Calculated properties

Interstitial F in diamond-cubic germanium was studied in r²SCAN with HSE06 band edges (remark: an unsure finite-size correction; a charge may not be stable; a lower state may be missing; spin-orbit coupling matters here, and is left out; this method missed its lab check), where its (+/-) charge transition level above the VBM equals 0.01 eV and its (+/-) charge transition level below the CBM equals 0.74 eV.
a free-standing (01-11) film of 6 cation layers cut from hexagonal (P-3m1) La2O3 (hkl for a 3.9 × 3.9 × 6.1 Å cell, ε_biax = -2%, bare) was studied in LDA on r²SCAN+rVV10 geometries (remark: not checked against measurements), where its specific surface energy (mean of both faces, relative to the equally strained crystal) equals 0.83 J/m2, its energy relative to the bulk hexagonal (P-3m1) phase without strain equals 219.8 meV per cation, its energy of the equally strained crystal that it was cut from relative to the bulk hexagonal (P-3m1) phase without strain equals -5.9 meV per cation and its magnitude of the vacuum-level step across the film equals 0.00 eV.
Within PBEsol ΔSCF on HSE06 geometries, a Si atom (bonded to 4 O at 1.61 to 1.68 Å; 3.3 Å from the defect's centre; 0.6 Å into the amorphous SiO2 from the interface) at an O vacancy with added 2 H (charge +4; 0.9 Å into the amorphous SiO2 from the interface) in a stack of m-HfO2(001) on a-SiO2 (remark: atoms' shifts narrowly missed their lab check; one small model of the interface; includes a wider rearrangement of the stack; atoms move off their sites; the passivant doesn't stay bonded at the defect; the defect has rebonded away from its first site; the frozen core made Si's shifts 12% too large in test molecules) is found to have a Si 2p chemical shift from the average binding energy in the bulk-like region of the amorphous SiO2 in the absence of the defect of 0.25 eV, an initial-state contribution to the Si 2p core-level shift relative to the mean line position inside defect-free amorphous SiO2 of 0.75 eV and a final-state shift ΔE_FS(Si 2p) vs. the mean line inside a-SiO2 without the defect of -0.50 eV.
Within LC-ωPBE, a trivalent silicon center bonded to one Si and two O atoms near the interface in SiO2-covered Si0.75Ge0.25(110) strained to match Si (1.4 Å into the amorphous SiO2 from interface 1, total charge 0, reaction: Si• + H2O → Si-OH + H) (remark: one path at one site in one model; the released atom ends up bonded, not free; an end point may not be fully relaxed; more than one step, with one saddle converged; the path dips below its start; not checked against measurements) is found to have an energy barrier from the initial state to the transition state of 0.59 eV.
Within r²SCAN, an O atom (bonded to 3 Ga; to 3 Ga and 1 Zn without the defect; 2.75 Å from the defect) at an O vacancy holding one H (charge -1; as H on metal; the missing O was bonded to 3 Ga; nearest metals Ga at 1.6 Å, Ga at 1.8 Å, Ga at 2.1 Å, Ga at 3.4 Å and Ga at 3.4 Å) in amorphous gallium zinc oxide with an atomic Ga:Zn ratio of 5:1 (remark: such values missed their lab check; a learned potential made the glass; metals trap two of the electrons, and in HSE06 such forms are almost never as stable as charge +1) is found to have a C_Q (e²qQ/h) of ¹⁷O of 3.32 MHz and an EFG asymmetry parameter η of 0.59.
Within PBEsol on HSE06 geometries, the model's 40 Ga atoms bonded to four As in the GaAs in a stack of Al2O3/Ga-terminated GaAs(001) (remark: atoms' shifts narrowly missed their lab check; one small model of the interface) is found to have an average Ga 2p binding-energy shift in the initial-state approximation, referenced to the mean of the gallium atoms inside the GaAs of 0.00 eV, a minimum gallium 2p binding energy shift excluding final-state effects, measured from the average line inside the GaAs of -0.12 eV and a highest initial-state Ga 2p core-level shift with respect to the mean in the GaAs interior of 0.11 eV.
Substitutional Pb on the Ge site in zinc-blende GeSi (ordered model, charge q = 0) was studied in r²SCAN + T-matrix and Boltzmann transport (remark: this method missed its lab check; the real, disordered material conducts heat much less well), where its lattice thermal conductivity at room temperature for a defect concentration of 1 × 10¹⁷ cm⁻³ equals 126 W m-1 K-1, its phonon thermal conductivity at room temperature and a defect density of 1 × 10¹⁸ cm⁻³ equals 114 W m-1 K-1, its lattice heat conductivity for 1 × 10¹⁹ defects per cubic centimeter at room temperature equals 84.0 W m-1 K-1, its κ_ph (T = 300 K, N_def = 1 × 10²⁰ cm⁻³) equals 41.8 W m-1 K-1 and its k_L (300 K, defect conc. 1e21 cm⁻³) equals 14.3 W m-1 K-1.
Interstitial Ar in silicon-I (electrically neutral) was studied in HSE06 (partly with r²SCAN force constants) + T-matrix and Boltzmann transport (remark: the same calculation in r2SCAN missed its lab check), where its lattice thermal conductivity at room temperature for a defect concentration of 1 × 10¹⁷ cm⁻³ equals 174 W m-1 K-1, its phonon thermal conductivity at room temperature and a defect density of 1 × 10¹⁸ cm⁻³ equals 171 W m-1 K-1, its lattice heat conductivity for 1 × 10¹⁹ defects per cubic centimeter at room temperature equals 152 W m-1 K-1, its κ_ph (T = 300 K, N_def = 1 × 10²⁰ cm⁻³) equals 93.3 W m-1 K-1 and its k_L (300 K, defect conc. 1e21 cm⁻³) equals 38.9 W m-1 K-1.
Within transition-state theory on rev-vdW-DF2//r²SCAN+rVV10, the reaction O-SiH2(NEt2)* + H2O + H2O → O-SiH2(OH)* + HNEt2 + H2O (co-reactant's ligand exchange; following O-H* + SiH2(NEt2)2 → O-SiH2(NEt2)* + HNEt2; the grafted Si is bonded to one O of the surface) on α-cristobalite SiO2(101) with single silanols (one OH per surface Si) at 4.9 per nm² (lateral cell area of 1.63 nm²) (remark: r2SCAN+rVV10 missed its lab check on barriers; a higher saddle may lie on the way) is found to have a common logarithm of the rate constant in s⁻¹ for the adsorbed reactant to cross the barrier at 100 °C of -1.1, a common logarithm of the rate constant in s⁻¹ for the adsorbed reactant to cross the barrier at 200 °C of 1.4, a common logarithm of the rate constant in s⁻¹ for the adsorbed reactant to cross the barrier at 300 °C of 3.0 and a common logarithm of the rate constant in s⁻¹ for the adsorbed reactant to cross the barrier at 400 °C of 4.2.
*MoOI2 → *MoI2 + *O over Mo(111) was studied in rev-vdW-DF2 (remark: this method puts whole depositions too far uphill; a bond is so stretched that an adsorbate may be little more than its pieces), where its energy change of the surface reaction, each species adsorbed on its own equals 0.08 eV.
Within TASK, Sc3MgRu2 (space group P4/mmm) (remark: not checked against measurements) is found to have a ρλ along the a axis at constant λ of 12.6 ×10⁻¹⁶ Ω m², a product of bulk resistivity and electron mean free path for current along c, with constant mean free path of 12.5 ×10⁻¹⁶ Ω m² and a ρλ averaged over directions at constant λ of 12.6 ×10⁻¹⁶ Ω m².
Within DD-r²SCAN, interstitial Au in monoclinic hafnium oxide (spin-polarized, total moment 0 μB at charge state +3 and 1 μB at charge state +2) (remark: one charge is never the lowest (negative U); such values missed their lab check) is found to have an E_em for electron capture at q = +3 (vertical, if radiative) of 2.59 eV and a Franck-Condon photoionization energy for electron release from charge +2 of 5.37 eV.